DFT results

Compound	Space group	Case	Functional	Remark	Result
InGaZnO4 (amorphous, OH coverage 6.9 nm⁻²)	-	reaction O-H* + InMe2(dmp) → O-InMe(dmp)* + CH4 (first ligand exchange; dmp = 3-dimethylaminopropyl), 1.16 nm² cell	transition-state theory on rev-vdW-DF2//r2SCAN+rVV10	r2SCAN+rVV10 missed its lab check on barriers; one patch of a glass that a learned potential made	base-10 log of the elementary-step rate constant, in s⁻¹, from the adsorbed initial state at 100 °C 5.5; base-10 log of the elementary-step rate constant, in s⁻¹, from the adsorbed initial state at 200 °C 6.9; base-10 log of the elementary-step rate constant, in s⁻¹, from the adsorbed initial state at 300 °C 7.8; base-10 log of the elementary-step rate constant, in s⁻¹, from the adsorbed initial state at 400 °C 8.4
diamond cubic Si	Fd-3m	S on Si's site next to Te on Si's site, charge +1, spin 1/2, about Cs symmetry, nucleus: Si with 4 Si at 2.35 to 2.37 Å, 3.75 Å from the atom with the most spin, mean of 2 alike	HSE06 hybrid DFT	probably depends on the cell's size; sensitive to the k-mesh; the isotropic part lacks core polarization	isotropic part of the ²⁹Si hyperfine tensor -17.7 MHz; axial spin-dipolar term b of the ²⁹Si A-tensor (A∥ = a_iso + 2b) -0.82 MHz
rutile GeO2	P42/mnm	Ir on Ge's site, net spin 2 μB at charge +1 and 1 μB at charge 0	r2SCAN + one-dimensional multiphonon theory with HSE06 coupling	other routes probably dominate; depends on where the coupling is taken; such values missed their lab check badly, and real capture can be far faster	direct non-radiative multiphonon capture cross-section for holes at 300 K, defect initially in charge state 0 1.4e-19 cm²
La2Si2O7 with an amorphous structure	-	one N2 molecule, at one cell's lowest site, centred 2.37 Å from the nearest atom of the undisturbed glass, closest contact N to O 2.40 Å, at rest	r2SCAN+rVV10	a learned potential made the glass	net AIM charge on the molecule -0.07 e; bond distance within the molecule 1.110 Å; maximum displacement d_max of any glass atom 0.34 Å; deformation energy of the glass 0.27 eV
clean hexagonal La2O3(0001)	-	C atom (bonded to 3 H and Si; one of 3 alike) of intact adsorbed SiMe3Cl, coverage 0.83 per nm²	r2SCAN ΔSCF on r2SCAN+rVV10 geometries	its lab check passed, but had no case like this; at best metastable, as a reacted form is lower; a little less sure, as it converged slowly	E_B(C 1s) (adsorbate-free surface E_vac = 0, calibrated to one experimental line) 289.35 eV
SiH3N(CH3)2* ⟶ N(CH3)2* + SiH3* on Co/Si-terminated CoSi(100) with a CO areal density of 3.4 per nm²	-	1.17 nm² cell	rev-vdW-DF2	this method missed its lab check on clean surfaces' barriers; only an estimate, as no saddle converged	transition-state energy referenced to the vapour-phase reactant -1.03 eV
4H-silicon carbide	-	S-O pair (S_{C}–O_{C}), 4H polytype, charge 0, on the C site with 4 Si at 1.89 Å and the C site with 4 Si at 1.88 to 1.90 Å	r2SCAN meta-GGA	such values missed their lab check	initial-state shift in C 1s core-electron binding energy (ΔCEBE) from its perfect-crystal value, for a single atom 4.4 Å from the defect center -0.31 eV; initial-state shift in C 1s core-electron binding energy (ΔCEBE) from its perfect-crystal value, for a single atom 4.7 Å from the defect center -0.43 eV
trimolybdenum silicide	Pm-3n, #223	substitutional Al impurity at the Mo site (Al_{Mo})	RPBE on r2SCAN geometries	not checked against measurements	dissolution energy of Al with elemental bulk Al and Mo as reference states 0.90 eV
cubic zinc sulfide	-	Au_{i} migration, path: the lowest for long-range travel, charge +1	HSE06 hybrid DFT	not checked against measurements	migration energy ΔE_m 0.71 eV; pressure derivative of the migration barrier, dE_m/dP -5.2 Å^3; strain derivative of the migration barrier for biaxial strain in the (001) plane (tensile positive), minimum over orientations 12 meV/%; strain derivative of the migration barrier for biaxial strain in the (001) plane (tensile positive), maximum over orientations 24 meV/%; (∂E_m/∂ε)_min over orientations, uniaxial stress along [110], tension positive -36 meV/%; (∂E_m/∂ε)_max over orientations, uniaxial stress along [110], tension positive 48 meV/%
Zn(C2H5)2 on acac-precovered Ir(111) (3.1 acac/nm²)	-	1.61 nm² cell, acac: acetylacetonate	rev-vdW-DF2	this method missed its lab check on clean surfaces; it may split as it lands; an adsorbed state may be short-lived; the layer has a lower arrangement that the search missed; the search may have missed a lower arrangement of the layer; the clean surface's cell may differ in width; it binds differently on the clean surface	change in adsorption energy relative to the clean surface (positive = weaker binding) 1.41 eV
(100) face of bare copper	-	ordered monolayer of the thiol C11H22S (R-SH → RS* + ½ H2, R = undec-10-enyl), 5.26 molecules per nm², 2 per cell	rev-vdW-DF2	not checked against measurements	φ (uncoated substrate) 4.82 eV
RuAl	Pm-3m	Si-O pair (Si on Al's site and interstitial O), CsCl type structure, 108-site supercell, 1.74 Å apart, sharing no host neighbours, O beside 1 Al and 4 Ru	PBEsol on rescaled r2SCAN geometries	not checked against measurements	binding energy (positive for attraction) -0.353 eV